Simulation summary

With r²SCAN, we obtain for magnesium at the zinc position complexed with tin at the gallium position in monoclinic InGaZnO<sub>4</sub> [P2/m, No. 10] (host with row-type Ga–Zn order, defect in charge state q = +1) a Bader charge of one O atom 1.0 Å from the defect center of -1.35 e, a mean Bader charge on the 2 O atoms in the lower-valued of 2 groups at 2.6 Å from the defect centre of -1.36 e, an average Bader charge of 2 O atoms 2.6 Å from the defect center (higher-valued of 2 types at that distance) of -1.29 e, a Bader charge of one O atom 2.7 Å from the defect center of -1.30 e, a Bader charge of one Zn atom 2.8 Å from the defect center of 1.32 e and a Bader charge of one O atom 2.8 Å from the defect center of -1.34 e.
With HISS, we obtain for Cl on O's site in amorphous In-Ga-Zn oxide (In:Ga:Zn = 1:3:6) (at an O site originally bonded to Ga at 1.83 Å, Zn at 1.94 Å, Zn at 1.94 Å, Zn at 2.40 Å) (remark: a learned potential made the glass; not checked against measurements; one site in one model; includes a lasting rearrangement of the glass) a transition level ε(1+/1-) measured down from the CBM of -0.44 eV.
Calculations on Al(Me-amd)Cl* → Al(Me-amd)* + Cl* on the Al/Ni-terminated NiAl(110) surface (Me-amd: N,N'-dimethylacetamidinate) with r²SCAN+rVV10//rev-vdW-DF2 (remark: this method puts whole depositions too far uphill) yield a reaction energy relative to isolated adsorbed species, without coadsorbate interactions of 0.46 eV.
With optB88-vdW//r²SCAN+rVV10, we obtain for an inhibitor layer of butylamine (bound by BuNH2 + OH* → C4H10N* + H2O) on SiOCH, modeled as methylated amorphous SiO<sub>2</sub> with 2.8 Si-CH<sub>3</sub> and 1.4 OH per nm² (A = 1.45 nm² per cell) (remark: r2SCAN+rVV10 missed its lab check on layers' densities and losses; another form might fill its gaps; one patch of a glass that a learned potential made; the slab may have a lower form; this layer may not form) an incremental reaction energy per molecule from 0 to 0.7 molecules per nm² of -0.10 eV and an incremental reaction energy per molecule from 0.7 to 1.4 molecules per nm² of 1.11 eV.
With r²SCAN, we obtain for rock salt Al0.67Sc0.33N with La on 2.08% of the cation sites (stress-free, one quasi-random Al31Sc16LaN48 cell) (remark: the same calculation in HSE06 missed its lab check) a calculated VBM–CBM gap (counting any defect levels) of 1.5 eV.
Calculations on an interstitial oxygen atom in zinc-blende InP [F-43m, No. 216] (neutral defects at 1e20 cm⁻³) with HSE06 (partly with r²SCAN force constants) + T-matrix and Boltzmann transport (remark: the same calculation in r2SCAN missed its lab check; rough, as an atom is too loosely held to be harmonic) yield a lattice thermal conductivity at room temperature with defect scattering from force-constant changes only (defect mass neglected) of 27.9 W/(m K).
With transition-state theory on r²SCAN+rVV10, we obtain for the reaction O-H* + Hf(OiPr)4 → O-Hf(OiPr)3* + iPrOH (Hf(OiPr)4 = tetraisopropoxohafnium) on amorphous TiO<sub>2</sub> surface bearing 4.1 OH groups per nm² (at a gas pressure of 10 Pa, in a 1.46 nm² simulation cell) (remark: not checked against measurements; includes a surface proton's move; one patch of a glass that a learned potential made; the path is probably at a poor site) an E<sub>a</sub>,des of the gaseous product at 250 °C (Arrhenius) of 0.95 eV, a log10(A<sub>des</sub> / s⁻¹) for the gaseous product at 250 °C of 17.9 and a base-10 logarithm of the product desorption rate constant in s⁻¹ at 250 °C of 8.7.
With HSE06 on r²SCAN geometries, we obtain for an In atom (bonded to 6 O; 3.47 Å from the defect) at interstitial H (charge -1; as H on metal; nearest metals Zn at 1.8 Å, In at 1.8 Å, Ga at 2.3 Å, Zn at 2.6 Å and In at 3.5 Å) in amorphous In-Ga-Zn oxide (In:Ga:Zn = 3:1:2) (remark: such values missed their lab check, which had only other elements; a learned potential made the glass; usually not the lowest form at this charge) a ¹¹⁵In quadrupole coupling C_Q (eQV_zz/h) of 231 MHz.
With GGA-PBEsol, we obtain for Rh3 cluster adsorbed on clean GaN(10-10) (unreacted with the surface) (remark: the same calculation in r2SCAN+rVV10 missed its lab check; the heaped form may be barely stable, or a saddle) an energy of the heaped or upright form less the flat-lying form of 1.66 eV.
With transition-state theory on r²SCAN+rVV10, we obtain for tetrakis(dimethylamido)hafnium adsorbed on a full inhibitor layer of trichloro(propyl)silane (bound by Si(nPr)Cl3 → SiC3H7Cl* + 2 Cl*; 1.3 per nm²), less one molecule per cell, on clean Ru(0001) (A = 1.57 nm² per cell) (remark: not checked against measurements; the inhibitors move aside, over an unknown barrier; with estimated vibrations) an Arrhenius E<sub>a</sub> for molecular desorption at 250 °C of 4.13 eV, a log10 A (s⁻¹), molecular desorption, 250 °C of 23.6, a log10 k<sub>des</sub> (k<sub>des</sub> in s⁻¹) for desorption of the intact molecule at 150 °C of -25.7, a log10 k<sub>des</sub> (k<sub>des</sub> in s⁻¹) for desorption of the intact molecule at 250 °C of -16.2 and a log10 k<sub>des</sub> (k<sub>des</sub> in s⁻¹) for desorption of the intact molecule at 350 °C of -9.9.
Calculations on arsenic at the oxygen position in monoclinic HfO<sub>2</sub> (O sublattice position coordinated by 4 Hf atoms, mean separation 2.20 Å, total spin magnetization 0 μB (charge state +5), 1 μB (charge state +4), metastable state of the +5 defect) with DD-r²SCAN (remark: it has rearranged away from the named sites; one charge is never the lowest (negative U); an unsure charge correction; such barriers missed their lab check, and real ones can be far lower) yield a Marcus barrier height for electron trapping at the defect with charge +5 of 0.61 eV.
With harmonic transition-state theory on optB88-vdW//rev-vdW-DF2, we obtain for *SiHF → *SiH + *F over Rh(111) (remark: the same calculation in rev-vdW-DF2 missed its lab check on barriers) a base-10 logarithm of the forward reaction rate constant in s⁻¹ at 200 °C of 0.4, a base-10 logarithm of the forward reaction rate constant in s⁻¹ at 300 °C of 2.5, a base-10 logarithm of the forward reaction rate constant in s⁻¹ at 400 °C of 4.0 and a lg(k<sub>rev</sub>/s⁻¹) at 300 °C, site-normalised, unit coverages of 11.6.
Calculations on Ca,Nb-codoped polar orthorhombic Hf<sub>0.5</sub>Zr<sub>0.5</sub>O<sub>2</sub> (Pca2₁) with 6.25% Ca and 12.5% Nb on the cation sites (zero external stress, random alloy modelled by one Hf<sub>13</sub>Zr<sub>13</sub>Nb<sub>4</sub>Ca<sub>2</sub>O<sub>64</sub> SQS) with r²SCAN+rVV10 (remark: not checked against measurements) yield a bulk modulus (Voigt–Reuss–Hill average) of 201 GPa and an isotropic aggregate shear modulus, (G<sub>V</sub> + G<sub>R</sub>)/2 of 105 GPa.
Calculations on one impact of a neutral 25 eV He atom on clean W(100) (normally incident, aimed 1.36 Å from a top-layer W atom and 1.23 Å from one 1.5 Å deep, substrate temperature 0 K, depths relative to the highest substrate atom, negative above it) with r²SCAN molecular dynamics (remark: one trajectory, not a mean) yield an instantaneous separation r between the projectile and its nearest neighbour at 0.4 fs of 3.50 Å, an instantaneous separation r between the projectile and its nearest neighbour at 2.2 fs of 2.91 Å, an instantaneous separation r between the projectile and its nearest neighbour at 4.1 fs of 2.35 Å, an instantaneous separation r between the projectile and its nearest neighbour at 6 fs of 1.86 Å, an instantaneous separation r between the projectile and its nearest neighbour at 8 fs of 1.50 Å and an instantaneous separation r between the projectile and its nearest neighbour at 10 fs of 1.46 Å.
Calculations on a shorted capacitor of polar (Pca21) HfO2 (001) between Ru(0001) electrodes (8 cation planes thick, hcp Ru strained to fit the film, abrupt single-domain model, polarization counted from cubic fluorite) with TASK on r²SCAN+rVV10 geometries (remark: not checked against measurements; the electrode is strained by up to 6.4%) yield an E<sub>⊥</sub> in the film (normal to the film plane, negative if opposing P) of 1.6 MV/cm.
With r²SCAN ΔSCF on HSE06 geometries, we obtain for an O atom (bonded to 2 Al at 1.79 to 1.83 Å and 1 Zn at 2.11 Å; 4.1 Å from the defect's centre; 0.6 Å into the amorphous Al2O3 from the interface) at an O vacancy with 2 N in place of 2 O beside it (charge +2; 1.2 Å into the amorphous Al2O3 from the interface) in a stack of bilayer of a-Al<sub>2</sub>O<sub>3</sub> on top of a-InGaZn<sub>4</sub>O<sub>7</sub> (remark: atoms' shifts narrowly missed their lab check; one small model of the interface; includes a wider rearrangement of the stack) a ΔE<sub>B</sub>(O 1s) relative to the same atom in the defect-free system of 1.61 eV.